First-principles data

| Crystal | Symmetry | Case | experiment | Functional | Remark | Result |
|---|---|---|---|---|---|---|
| W$_{2}$V$_{6}$Ti$_{3}$Ta | R$\bar{3}$m | R$\bar{3}$m atomic arrangement with 50% mixed pairs | - | hybrid DFT (HSE06) | doubtful: it includes the strain energy of another functional's geometry | relative energy vs. R3m ordering -0.179 meV/atom |
| SnHf$_{4}$SSe$_{9}$ | Cm | - | - | rMS-RPBEl | - | calculated bandgap 0.46 eV |
| ordered Rb$_{0.25}$K$_{1.75}$O | Imm2 | - | - | hybrid DFT (HSE06) | - | calculated bandgap 1.77 eV |
| Y3TiN | Pm-3m | - | - | SCAN | doubtful | DOS near E$_{F}$ (about ±0.2 eV) 0.597 states/eV per atom; maximum local spin moment 1.314 μ_B |
| Ga$_{3}$AgSr | I4mm | - | - | DFT-PBEsol | without LO-TO splitting | top zone-centre optical mode 199 cm-1 |
| Ta2Nb2VC5 | R3m | -0.75% biaxial strain in the (0001) plane | - | LAK | - | calculated bandgap 0.00 eV |
| Cu$_{2}$CdO$_{3}$ | Cmmm | - | - | DFT-PBEsol | - | formation energy -0.64 eV per atom |
| Sn$_{3}$Np | P4/mmm | (100) plane strained biaxially by +1.5% | unstrained Sn3Np (Pm-3m): ordered moment 0.28 μB (for Np) | DFT (r2SCAN) | - | DOS near E$_{F}$ (about ±0.4 eV) 0.897 states/eV per atom; maximum local spin moment 3.999 μ_B |
| SnBr2I2 | C2/c | at 2 GPa | - | rev-vdW-DF2 | - | average volume per atom 34.6 Å^3/atom |
| VAlF5 | Immm | - | - | PBEsol+DMFT | - | highest long-lived on-site d-electron moment in the paramagnetic (PM) phase 2.982 μ_B; highest instantaneous on-site magnetic moment of the d electrons 3.002 μ_B |
| CaNaSbCl$_{6}$ | P312 | - | - | DFT (r2SCAN) | - | m$_{e}$* 1.23 mₑ |
| Al$_{6}$NiCo$_{3}$ | Amm2 | - | - | PET-OMat-S (machine-learned potential) | - | formation energy -0.49 eV per atom |
| NiV$_{2}$B$_{2}$ | Pnnm | - | - | DFT-PBE | - | average volume per atom 9.5 Å^3/atom |
| Al4C2SSe | I-4 | - | - | RPA@r2SCAN | - | formation energy -0.75 eV per atom |
| AuNiPd$_{6}$ | P4/mmm | FM spin arrangement | - | DFT-PBEsol | - | average volume per atom 14.4 Å^3/atom |
| PuIn3 | Pm-3m | - | density 9.9 g/cm³ (partially ordered AuCu3 type, X-ray), a = 4.61 Å (Cu3Au type) | DFT-PBEsol | - | mass per unit volume 10.26 g/cm^3; average nearest-neighbor distance 3.230 Å; lattice parameter a 4.568 Å; average In-site bond length (12 nearest neighbors) 3.230 Å |
| MnCoY | Pmma | - | - | DFT-PBEsol | - | mass per unit volume 6.670 g/cm^3; average nearest-neighbor distance 2.410 Å; lattice parameter a 3.658 Å; lattice parameter b 4.210 Å; cell parameter along the c axis 6.555 Å; average Co-site bond length (3 nearest neighbors) 2.170 Å |
| Fe13Ge3 | Pm-3m | +1.5% uniaxial strain along [110] | - | mBEEF | - | DOS near E$_{F}$ (about ±0.4 eV) 0.672 states/eV per atom; spin polarization around the Fermi energy -44.35 %; maximum local spin moment 2.763 μ_B |
| HfCrF$_{6}$ | I4/mmm | nonmagnetic calculation | - | LDA+U | - | energy difference ΔE relative to the ferromagnetically initialised solution 4799 meV per Cr atom |
| delafossite YCuO2 | R-3m | +2.4% biaxial strain in the (10-10) plane, other dimensions held | - | hybrid DFT (HSE06) | - | calculated E$_{g}$^dir 4.121 eV; E$_{strain}$ 15.86 meV/atom; mean in-plane stress (negative in compression) 6.984 GPa |
| Sn$_{2}$AuCu$_{5}$ | Amm2 | (001) plane strained biaxially by -0.75% | - | DFT (r2SCAN) | - | lattice parameter a 4.258 Å; lattice parameter b 5.679 Å; cell parameter along the c axis 9.912 Å; mass per unit volume 10.42 g/cm^3; average nearest-neighbor distance 2.638 Å; shortest Sn–neighbor distance in the first coordination shell 2.695 Å |
| InB$_{5}$N$_{4}$P$_{2}$ | P$\bar{6}$m2 | - | - | rev-vdW-DF2 | - | DOS near E$_{F}$ (about ±0.4 eV) 0.155 states/eV per atom |
| C$_{5}$H$_{4}$N$_{2}$O$_{3}$Se$_{2}$ | P$\bar{1}$ | - | - | DFT (LDA) | doubtful: it includes the strain energy of another functional's geometry | formation energy -0.46 eV per atom |
| CsKPb2As2 | P3m1 | - | - | DFT-PBEsol | - | average volume per atom 34.7 Å^3/atom |
| ZnCuCoSr | R3m | - | - | DFT-PBEsol | - | average volume per atom 19.3 Å^3/atom |
| Bi$_{2}$OS$_{2}$ | P4/nmm | under 8 GPa pressure | - | CHGNet 0.3.0+D3(BJ) (machine-learned potential) | - | average volume per atom 18.7 Å^3/atom |
| Sr$_{3}$BaO$_{3}$ | Imm2 | (001) plane strained biaxially by -1% | - | DFT-PBEsol | - | E$_{strain}$ 0.655 meV/atom; mean in-plane stress (negative in compression) -0.352 GPa |
| H4PdO2I2 | Pmna | at 2.5 GPa | - | rev-vdW-DF2 | - | median energy of optical transitions 1.208 eV |
| Ir$_{3}$RuO$_{8}$ | Immm | (100) plane strained biaxially by -2% | - | vdW-DF | - | average volume per atom 10.9 Å^3/atom |
| Sn$_{2}$NbS$_{4}$Se$_{2}$ | P3m1 | - | - | LAK | doubtful: it includes the strain energy of another functional's geometry | formation energy -0.40 eV per atom |
| Cs2SnBrCl3I2 | Cm | - | - | GW (G0W0 from HSE06) | - | calculated bandgap 3.59 eV |
| SnCa$_{3}$F$_{2}$ | Cmcm | - | - | SevenNet-l3i5 (machine-learned potential) | without LO-TO splitting | top zone-centre optical mode 304 cm-1 |